Calculated properties

PBEsol on rescaled r²SCAN geometries run on single B atom inserted into amorphous Ti35Si22N43, in one cell, at the highest saddle of the easiest endless path, with nearby atoms N 1.90, Si 1.96, Ti 2.03, Si 2.09, Ti 2.16, Ti 2.24 Å away, without zero-point energy (remark: not checked against measurements; a most stable site has a host atom moved to another place, and a lower one may have been missed; for H in metallic glasses such barriers are mostly above the measured ones; a learned potential made the glass) finished: energy barrier to diffusion E_diff = 2.43 eV
r²SCAN run on single C atom inserted into amorphous W4N, no ZPVE, mean of per-cell values (remark: not checked against measurements; the glass itself settled at a site, which makes this unsure; a cell of the glass isn't fully settled; the settled glass's own saddles weren't calculated, which makes the barrier unsure; a most stable site has a host atom moved to another place, and a lower one may have been missed; for H in metallic glasses such barriers are mostly above the measured ones; a learned potential made the glass) finished: energy barrier to diffusion E_diff = 2.41 eV
r²SCAN run on an extra N atom in amorphous Ta50N32O18, in one cell, at the highest saddle of the easiest endless path, with nearby atoms Ta 2.01, Ta 2.02, Ta 2.10 Å away, without zero-point energy (remark: not checked against measurements; a cell of the glass isn't fully settled; the settled glass's own saddles weren't calculated, which makes the barrier unsure; a most stable site has a host atom moved to another place, and a lower one may have been missed; exchange with the host's own atoms wasn't searched, and may be easier; for H in metallic glasses such barriers are mostly above the measured ones; a learned potential made the glass) finished: energy barrier to diffusion E_diff = 2.72 eV
PBEsol on rescaled r²SCAN geometries run on single Cl atom inserted into amorphous Ti42C17N41, in one cell, at the highest saddle of the easiest endless path, with nearby atoms Ti 2.21, Ti 2.30, Ti 2.33, C 2.36 Å away, without zero-point energy (remark: not checked against measurements; a site's energy may be too low, if the glass itself settled; a most stable site has a host atom moved to another place, and a lower one may have been missed; an unconverged hop may be higher; for H in metallic glasses such barriers are mostly above the measured ones; a learned potential made the glass) finished: energy barrier to diffusion E_diff = 3.95 eV
r²SCAN run on single S atom inserted into amorphous Ti42Si8N50, in one cell, at the highest saddle of the easiest endless path, with nearby atoms N 2.07, Si 2.14, Ti 2.29, Ti 2.55 Å away, without zero-point energy (remark: not checked against measurements; a cell of the glass isn't fully settled; the settled glass's own saddles weren't calculated, which makes the barrier unsure; a most stable site has a host atom moved to another place, and a lower one may have been missed; for H in metallic glasses such barriers are mostly above the measured ones; a learned potential made the glass) finished: energy barrier to diffusion E_diff = 3.20 eV
PBEsol on rescaled r²SCAN geometries run on single F atom inserted into amorphous W2C, in one cell, at the highest saddle of the easiest endless path, with nearby atoms W 2.13, W 2.18, W 2.24, C 2.26, C 2.40, W 2.48, W 2.65, W 2.72 Å away, without zero-point energy (remark: not checked against measurements; a most stable site has a host atom moved to another place, and a lower one may have been missed; for H in metallic glasses such barriers are mostly above the measured ones; a learned potential made the glass) finished: energy barrier to diffusion E_diff = 2.27 eV
r²SCAN run on single Ar atom inserted into amorphous Ru50Ta50, in one cell, at the highest saddle of the easiest endless path, with nearby atoms Ta 2.51, Ta 2.60, Ru 2.66, Ta 2.80, Ru 2.93, Ta 3.19 Å away, without zero-point energy (remark: not checked against measurements; a site's energy may be too low, if the glass itself settled; a most stable site has a host atom moved to another place, and a lower one may have been missed; for H in metallic glasses such barriers are mostly above the measured ones; a learned potential made the glass) finished: energy barrier to diffusion E_diff = 3.02 eV
PBEsol on rescaled r²SCAN geometries run on single N atom inserted into amorphous TiN, no ZPVE, mean of per-cell values (remark: not checked against measurements; a most stable site has a host atom moved to another place, and a lower one may have been missed; exchange with the host's own atoms wasn't searched, and may be easier; for H in metallic glasses such barriers are mostly above the measured ones; a learned potential made the glass) finished: energy barrier to diffusion E_diff = 3.28 eV
PBEsol on rescaled r²SCAN geometries run on single O atom inserted into amorphous Ru80P20, one supercell, top saddle on the easiest periodic (endless) path, surrounded by Ru at 1.95, 2.00, 2.03, 2.06 Å, no zero-point energy (remark: not checked against measurements; a most stable site has a host atom moved to another place, and a lower one may have been missed; for H in metallic glasses such barriers are mostly above the measured ones; a learned potential made the glass) finished: energy barrier to diffusion E_diff = 1.53 eV
PBEsol on rescaled r²SCAN geometries run on single S atom inserted into amorphous Ti35Si22N43, in one cell, at the highest saddle of the easiest endless path, with nearby atoms Ti 2.29, Ti 2.30, Si 2.39, Ti 2.46, Si 2.59 Å away, without zero-point energy (remark: not checked against measurements; a site's energy may be too low, if the glass itself settled; for H in metallic glasses such barriers are mostly above the measured ones; a learned potential made the glass) finished: energy barrier to diffusion E_diff = 3.75 eV
r²SCAN run on single O atom inserted into amorphous W2N, one simulation box, energy maximum along the lowest-barrier percolating route, surrounded by W at 1.96, 2.03 and 2.05 Å, before zero-point correction (remark: not checked against measurements; a cell of the glass isn't fully settled; the settled glass's own saddles weren't calculated, which makes the barrier unsure; a most stable site has a host atom moved to another place, and a lower one may have been missed; one hop may have a higher saddle; for H in metallic glasses such barriers are mostly above the measured ones; a learned potential made the glass) finished: energy barrier to diffusion E_diff = 2.07 eV
r²SCAN run on single S atom inserted into amorphous TiSi, single periodic cell, highest barrier point of the easiest cell-spanning diffusion path, surrounded by Si at 2.20 Å and three Ti at 2.25, 2.32, 2.33 Å, static energies without ZPE (remark: not checked against measurements; a site's energy may be too low, if the glass itself settled; a most stable site has a host atom moved to another place, and a lower one may have been missed; one hop may have a higher saddle; an unconverged hop may be higher; for H in metallic glasses such barriers are mostly above the measured ones; a learned potential made the glass) finished: energy barrier to diffusion E_diff = 2.88 eV
PBEsol on rescaled r²SCAN geometries run on an extra B atom in amorphous Ta2N, in one cell, at the highest saddle of the easiest endless path, with nearby atoms N 2.13, Ta 2.15, Ta 2.19, Ta 2.26, Ta 2.31, Ta 2.63 Å away, without zero-point energy (remark: not checked against measurements; a site's energy may be too low, if the glass itself settled; a most stable site has a host atom moved to another place, and a lower one may have been missed; for H in metallic glasses such barriers are mostly above the measured ones; a learned potential made the glass) finished: energy barrier to diffusion E_diff = 3.73 eV